Mg2In (P-62m): theory against experiment

Lattice constant c: calculated: r²SCAN 3.545 Å; GGA-PBEsol 3.416 Å | lab: 3.42 Å (Fe2P type)
Lattice constant a: calculated: GGA-PBEsol 8.263 Å; r²SCAN 8.158 Å | lab: 8.27 Å (Fe2P type)
Band gap: calculated: r²SCAN 0.00 eV; TPSS 0.00 eV; GGA-PBEsol 0.00 eV; vdW-DF2 0.00 eV; rSCAN 0.00 eV; HSE06 0.00 eV; HSE12 0.00 eV; PBEsol+D3 0.00 eV; optB88-vdW 0.00 eV | lab: 0 eV (a metal, no gap)